DFT results

| compound | system | theory | remark | result |
|---|---|---|---|---|
| AlN(10$\bar{1}$0) with OH and H coadsorbed one per site on all first-layer Al and N atoms respectively | band of the O-H stretch of OH bonded to Al (one mode per cell) at the reacting site after the step O-H* + HfCl4 → O-HfCl3* + HCl, 0.9 nm² supercell | PBEsol | not checked against measurements; the product may have lower forms; rough, from few k-points | IR band intensity per simulation cell (sum over both field directions parallel to the surface) 70 km/mol |
| amorphous Al2O3 between W(110) electrodes with 6.2 more O per nm² | Al atom (bonded to 4 O at 1.75 to 1.88 Å and 1 H at 1.80 Å; bonded to the added H; 2.8 Å into the amorphous Al2O3 from the electrode's outer plane) at H on O's site (1.5 Å into the amorphous Al2O3 from the electrode's outer plane) in a stack | LAK ΔSCF on r2SCAN geometries | atoms' shifts narrowly missed their lab check; one small model of the interface; the stack has a lower, rebuilt form; includes a wider rearrangement of the stack; atoms move off their sites; the frozen core made Al's shifts 12% off in test molecules | Al 2p CLS vs. the same atom with the defect absent -0.28 eV |